Simulation summary

Within PBE0-D3(BJ)/SMD//B3LYP-D4 with no outer waters, the aqueous conversion of [Ga(N2H5)(OH)(H2O)4]³⁺ (octahedral, singlet, ligand bound by 1 amine N, protonated at amine N) to [Ga(N2H4)(H2O)5]³⁺ (octahedral, singlet, ligand bound by 1 amine N) (balanced by liquid water; ligand, in any protonation state: hydrazine) (remark: not checked against measurements) is found to have a standard Gibbs energy change at 25 °C of 5.4 kJ/mol. Within PBE0-D3(BJ), the gas-phase reaction AsMe2(OH) → AsMe2 + OH is found to have a As-O distance to the leaving ligand in the reactant of 1.810 Å, a total Wiberg-Mayer bond order to the leaving ligand of 0.81, a relaxed force constant of the bond that breaks of 334 N/m, a Bader charge on the leaving ligand in the reactant of -0.61 e and an electronic dissociation energy to unrelaxed fragments of 355 kJ/mol. Within DFT-r2SCAN, substitutional As on the Si site at the Si-terminated CoSi<sub>2</sub>(111)/β-Si<sub>3</sub>N<sub>4</sub>(0001) coincidence interface (most open Si site, solute density 1/0.49 nm⁻², coincidence cell 4:1, twist 0°, ε(Si<sub>3</sub>N<sub>4</sub>) = -1.2%, -1.2%) (remark: not checked against measurements; an idealized interface, with no sites tried inside the Si3N4) is found to have a segregation energy from a substitutional site in bulk CoSi2 (negative if bound) of -0.11 eV. A surface Al atom (bonded to 3 O and F, and to Cl of the adsorbate; 1.4 Å below the adsorbate-free surface's top heavy atom) beside intact adsorbed BCl3 on amorphous Al<sub>2</sub>O<sub>3</sub> surface at a coverage of 7.2 F atoms per nm² (adsorbed at a surface density of 0.90 × 10¹⁴ per cm²) was studied in r2SCAN+rVV10 (remark: one small patch, and a learned potential made the glass; the surface is metastable, as it has a lower form; partly dissociated, with a bond stretched by over 18%; at best metastable, as a reacted form is lower; a bond of the surface opens), where its shortest bond length Al-O equals 1.73 Å, its longest bond length Al-O equals 1.92 Å, its bond length Al-F equals 1.80 Å and its bond length Al-Cl (to the adsorbate) equals 2.25 Å. The band of the bend of SiH bonded to two Cl and Si (the higher in wavenumber of 2 such; one mode per cell) at the reacting site after the step SiHCl3(g) → SiHCl2* + Cl* (at two bonded surface atoms (bare Si and bare Si)) on (110)-oriented silicon with hydrogen surface termination outside the reaction site (1.3 nm² surface cell) was studied in r2SCAN+rVV10 (remark: not checked against measurements; this method's intensities are noisy on Si and Ge, and weak ones by twofold or more; the product may have lower forms), where its infrared intensity (per cell, field normal to the surface) equals 0.8 km/mol. Within HSE06 on r2SCAN geometries, an extra Rh atom in amorphous HfSiO4 (charge +2, Fermi level at mid-gap, mean over cells' lowest sites) (remark: not checked against measurements; a learned potential made the glass) is found to have a solution energy (against a free Rh atom) of -2.42 eV. An O atom (neighbours In at 2.04 Å (which has 5 O), In at 2.04 Å (5 O), In at 2.13 Å (6 O); 2.35 Å from the defect) at an O vacancy (charge +2; the missing O was bonded to 3 In and 1 Zn; nearest metals In at 2.3 Å, In at 2.7 Å, Zn at 2.7 Å, In at 2.8 Å and In at 3.4 Å) in amorphous In-Ga-Zn oxide (In:Ga:Zn = 5:1:3) was studied in r2SCAN with half a core hole (remark: such values missed their lab check; a learned potential made the glass; includes a lasting rearrangement of the glass), where its shift of the onset of the O K-edge absorption (relative to the same atom without the defect) equals -0.38 eV and its shift of the centroid of the O K-edge absorption (relative to the same atom without the defect) equals 0.25 eV. an α-cristobalite SiO<sub>2</sub>(101) slab with 3.7 HF nm⁻² adsorbed on its F-covered face (initially 4.9 F nm⁻²) (1.63 nm² supercell) was studied in r2SCAN+rVV10 (remark: a rebuilt layer, which a real surface needn't reach), where its mean Bader charge before the modification (surface Si bonded to 1 F of the added atoms) equals 3.36 e, its mean Bader charge after the modification (surface Si bonded to 1 F of the added atoms) equals 3.37 e, its mean length of the intact back bonds to O before the modification (surface Si bonded to 1 F of the added atoms) equals 1.614 Å and its mean length of the intact back bonds to O after the modification (surface Si bonded to 1 F of the added atoms) equals 1.607 Å. An O atom (of a hydroxyl; neighbours Ga at 1.87 Å (which has 4 O), In at 2.22 Å (6 O); H at 0.980 Å; 0.98 Å from the defect) at interstitial H (charge +1; as a hydroxyl; nearest metals Ga at 2.4 Å, In at 2.7 Å, Ga at 2.8 Å, Zn at 2.9 Å and Ga at 2.9 Å) in InGaZnO<sub>4</sub> in a low-density amorphous state at 5.53 g/cm³ was studied in HSE06 on r2SCAN geometries (remark: such values missed their lab check; a learned potential made the glass), where its quadrupole coupling C_Q of ¹⁷O equals -5.85 MHz and its field-gradient asymmetry η equals 0.67. The reaction Ru(tmm)(CO)3 → Ru(tmm)(CO)2* + CO (Ru(tmm)(CO)3 = tricarbonyl(trimethylenemethane)ruthenium) at a full inhibitor layer of methanesulfonic acid (bound by MeSO3H + NH2* → CH3SO3* + NH3; 3.4 per nm²), less one molecule per cell, on amorphous Si3N4 with 4.3 NH2 and 4.3 NH per nm² (1.16 nm² cell) was studied in r2SCAN+rVV10 (remark: an unconfirmed saddle; one patch of a glass that a learned potential made; the slab has a lower form), where its reacting Ru-N distance at the transition state equals 3.11 Å and its reacting Ru-C distance at the transition state equals 2.84 Å. Interstitial Mo in monoclinic HfO2 (P21/c) (charge -3, spin 1/2, about C1 symmetry, nucleus: O with 3 Hf at 2.01 to 2.14 Å, 3.1 Å from the atom with the most spin) was studied in DFT-HSE06 (remark: this charge is never the stable one), where its net p spin on the atom (in its PAW sphere) equals 0.025 electrons. The reaction SiMe2(C2H4CF3)(NMe2) → C7H15F3NSi* + H* (by C-H scission; SiMe2(C2H4CF3)(NMe2) = (dimethylamino)dimethyl(3,3,3-trifluoropropyl)silane) on bare Ru(0001) (1.01 nm² cell) was studied in optB88-vdW//r2SCAN+rVV10 (remark: r2SCAN+rVV10 missed its lab check on barriers; crowded by its periodic images), where its activation barrier (from the adsorbed state) equals 0.46 eV and its transition-state energy (relative to the separated reactants) equals -0.89 eV. A suspended (112)-oriented film, 0.23 nm in thickness, of titanium trialuminide (No. 139) (D022 structure, 1 atomic layer) was studied in DFT-r2SCAN (remark: magnetic here, unlike the bulk, perhaps spuriously), where its largest atomic magnetic moment equals 1.67 μB, its lowest atomic magnetic moment (negative if opposed to the largest) equals 0.02 μB and its net sum of the atomic magnetic moments (per 4-atom cell) equals 1.77 μB. The reaction [C4H9S]* + InMe3 → Me* + [C4H9S]InMe2 (InMe3 = trimethylindium) at a full inhibitor layer of butanethiol (bound by BuSH → C4H9S* + ½ H2; 5.9 per nm²) on Mo (110), bare (1.54 nm² surface unit cell, gas-phase pressure of 10 Pa) was studied in transition-state theory on optB88-vdW//r2SCAN+rVV10 (remark: not checked against measurements; from a constrained structure, not a true saddle; other bonds change too; the top may be a constrained point on the way into the layer; with estimated vibrations), where its log10 of the net rate per site in s⁻¹, ignoring competing reactions (150 °C) equals -33.7, its log10 of the net rate per site in s⁻¹, ignoring competing reactions (250 °C) equals -27.3 and its log10 of the net rate per site in s⁻¹, ignoring competing reactions (350 °C) equals -22.9. the reaction CCC* → C2* + C* on Ni-terminated δ-Ni2Si(100) (axes b < a < c) was studied in harmonic transition-state theory on r2SCAN+rVV10//rev-vdW-DF2 (remark: the same calculation in rev-vdW-DF2 missed its lab check on barriers; the surface itself rearranges), where its log10 of the forward rate constant in s⁻¹ (200 °C) equals -1.9, its log10 of the forward rate constant in s⁻¹ (300 °C) equals 0.7, its log10 of the forward rate constant in s⁻¹ (400 °C) equals 2.6 and its log10 of the backward rate constant in s⁻¹ (300 °C, per site at unit coverages) equals -0.7. Within optB88-vdW//rev-vdW-DF2, (CH<sub>3</sub>)<sub>3</sub>CN-covered Si-terminated TaSi<sub>2</sub>(10-12) (supercell area of 2.04 nm²) (remark: not checked against measurements; the surface itself rearranges; a forced packing, past saturation; may be far too high, as forms that rebuild the surface were set aside) is found to have a mean formation energy per adsorbate (4.9 per nm², against CH4(g), NH3(g) and H2(g)) of 2.93 eV. the product complex of the gas-phase reaction SiCl3(CH2CH2CH3) + Si(NH2)4 → Si(NH2)3(NHSiCl2(CH2CH2CH3)) + HCl (singlet; second reactant: a molecular model of an amino group; surface modeled: silicon nitride) was studied in ωB97M-V//ωB97X-D3(BJ) (remark: not checked against measurements), where its enthalpy at 298 K relative to the separated reactants equals -26.0 kJ/mol. Within rev-vdW-DF2, the reaction 8/7 MoSi2(s) + MoCl4(g) → 3/7 Mo5Si3(s) + SiCl4(g) (remark: this method missed its lab check, putting depositions too far uphill) is found to have an electronic reaction energy of -2.18 eV, a reaction free energy with each gas at 1 bar (200 °C) of -2.01 eV, a reaction free energy with each gas at 1 bar (300 °C) of -1.98 eV and a reaction free energy with each gas at 1 bar (400 °C) of -1.94 eV. the gas-phase dissociative ionization e⁻ + BMe2(NHMe) → BMe2⁺ + NHMe + 2 e⁻ was studied in r2SCAN-D4//ωB97X-D3(BJ) (remark: not checked against measurements), where its thermochemical threshold energy at 0 K equals 11.32 eV. An O atom (bonded to 1 In and 2 Ga; 3.20 Å from the defect) at interstitial H (charge -1; as H on metal; nearest metals Ga at 1.5 Å, Ga at 3.0 Å, In at 3.0 Å, Ga at 3.1 Å and Ga at 3.2 Å) in amorphous In-Ga oxide (In:Ga = 3:1) was studied in DFT-r2SCAN (remark: not checked against measurements; a learned potential made the glass; usually not the lowest form at this charge; without the cell's charged background, about 0.2 eV higher per unit of positive charge; with the core hole its sign may differ), where its initial-state O 1s binding-energy shift (relative to its element's mean in the defect-free film) equals -0.37 eV and its initial-state O 1s binding-energy shift (relative to the same atom without the defect) equals -0.08 eV. the Au vacancy on Al-terminated P21/m AuAl(001) (ideal cut, lowest-energy termination, cell with β = 92°) was studied in DFT-r2SCAN (remark: not checked against measurements; its lowest form is Au vacancy plus Al on Au's site plus Au on Al's site; a lower path may exist; may depend on the cell's size; may not be converged with the cell's size; this ideal face wouldn't be stable in equilibrium), where its Vineyard attempt frequency (across [010]) equals 83 THz and its magnitude of the saddle's imaginary frequency (across [010]) equals 0.7 THz. the gas-phase dissociation 4-CF3C6H4NH2 → C7H4F3 (SMILES FC(F)(F)c1cc[c]cc1) + NH2 (parent molecule: 4-(trifluoromethyl)aniline) was studied in PBE0-D3(BJ)//ωB97X-D3(BJ) (remark: not checked against measurements), where its bond dissociation energy at 0 K equals 4.52 eV. Within r2SCAN+rVV10 with PBEsol's Born charges and ε∞, a perovskite SrTiO<sub>3</sub> supercell of 8 formula units with 1 Ti replaced by W and 1 Sr removed (lowest arrangement found, stress-free, space group R3, pseudocubic axes a ≤ b ≤ c, single domain at 0 K and fixed strain) (remark: this method missed its lab check; the cell is polar, so this may be a frozen ferroelectric's response; omits the quantum motion that keeps real SrTiO3 non-polar) is found to have a mean static permittivity of 122, a static permittivity along a of 122, a static permittivity along b of 122 and a static permittivity along c of 122. Ag adatom on a freestanding 2H-WSe<sub>2</sub> monolayer was studied in rev-vdW-DF2 (remark: such values missed their lab check), where its transition level above valence band (+1/0) equals 0.33 eV, its transition level below conduction band (+1/0) equals 1.27 eV, its transition level relative to the vacuum level (+1/0) equals -4.98 eV, its transition level above valence band (0/-1) equals 1.56 eV, its transition level below conduction band (0/-1) equals 0.04 eV and its transition level relative to the vacuum level (0/-1) equals -3.75 eV. Within PBE0-D3(BJ)/SMD//B3LYP-D4, the wet-etch step in which aqueous F⁻ breaks the Si-O bond of the SiO<sub>2</sub> cluster model Si(OH)<sub>3</sub>-OSi(OSiH<sub>3</sub>)<sub>3</sub> (extra explicit waters: 3, etchant: 1 M, mechanism: associative) (remark: this method missed its lab check) is found to have a Gibbs energy barrier at 25 °C (largest rise from the reactants or any minimum reached first) of 45.9 kJ/mol and a log10 of the Eyring rate per bond in s⁻¹ (25 °C, 1 mol/L of etchant) of 4.7. Hf-substituted Ruddlesden-Popper Sr<sub>3</sub>Ti<sub>2</sub>O<sub>7</sub> (2 Hf on Ti sites per 2 f.u.) (lowest arrangement found, stress-free, space group Cc, the ideal Ruddlesden-Popper cell's axes a ≤ b, single domain at 0 K and fixed strain) was studied in DFT (LDA) (remark: the same calculation in r2SCAN+rVV10 missed its lab check; the cell is polar, so this may be a frozen ferroelectric's response), where its lowest principal static permittivity equals 19.3, its middle principal static permittivity equals 60.6 and its highest principal static permittivity equals 63.9. Within rev-vdW-DF2, Mo at the coincidence interface of Ru(0001) with two sheets of graphene (one solute per 0.82 nm² of interface, 13:16 surface-cell match, rotation angle 13.9°, graphene under -1% and -1% in-plane strain) (remark: the same calculation in r2SCAN missed its lab check; an idealized interface, with no sites tried inside the graphene) is found to have a Rice-Wang change in the work of separation per solute atom (negative if embrittling) (solute on the graphene fracture surface) of 6.86 eV. Within HISS, O vacancy in amorphous In–Ga–Zn–O with a cation ratio In:Ga:Zn of 3:2:1 (model 2 (174 atoms/cell), Fermi level at E<sub>C</sub>, reservoir ½O<sub>2</sub>) (remark: a learned potential made the glass; not checked against measurements; the highest saddle's energy is only estimated; corrected for the glass's own relaxation) is found to have a lowest formation energy plus long-range migration barrier (charge +2) of 4.10 eV. Within DFT-r2SCAN, a Zn atom (neighbours O at 1.84, 1.88 and 1.90 Å; nearest metal Zn at 3.02 Å; 2.11 Å from the defect) at an O vacancy (charge +2; the missing O was bonded to 2 Ga and 1 Zn; nearest metals Zn at 2.1 Å, Ga at 2.7 Å, Ga at 2.9 Å, Ga at 3.3 Å and Ga at 3.3 Å) in amorphous In-Ga-Zn oxide (In:Ga:Zn = 1:2:1) (remark: such values missed their lab check; a learned potential made the glass; includes a lasting rearrangement of the glass) is found to have a quadrupole coupling C_Q of ⁶⁷Zn of 56.0 MHz and a field-gradient asymmetry η of 0.25. polar o-Hf<sub>0.5</sub>Zr<sub>0.5</sub>O<sub>2</sub> with 6.25% of the cations replaced by Sc and 1.56% of the O sites left vacant as compensation (ε<sub>xx</sub> = ε<sub>yy</sub> = -2% referred to the polar phase's (111) plane, this phase's own lowest-energy orientation, one SQS realization, Hf<sub>15</sub>Zr<sub>15</sub>Sc<sub>2</sub>O<sub>63</sub>) was studied in HSE06 on r2SCAN+rVV10 geometries (remark: not checked against measurements), where its highest filled level relative to the polar Pca21 film's (aligned at the anions) equals 0.00 eV and its lowest empty level relative to the polar Pca21 film's (aligned at the anions) equals 0.01 eV. the gas-phase ligand-exchange reaction NbI<sub>5</sub> + Zn(C<sub>2</sub>H<sub>5</sub>)<sub>2</sub> → Nb(C<sub>2</sub>H<sub>5</sub>)I<sub>4</sub> + Zn(C<sub>2</sub>H<sub>5</sub>)I was studied in r2SCAN-D4//ωB97X-D3(BJ) (remark: not checked against measurements), where its reaction enthalpy at 298 K equals -65.3 kJ/mol. Within RPBE//r2SCAN+rVV10, the etch reaction ZrF4(s) + CO(g) → ZrF4(CO)(g) of bulk ZrF4 (C2/c) (remark: only r2SCAN+rVV10 has a lab check's verdict) is found to have an overall reaction energy per atom removed of 0.27 eV.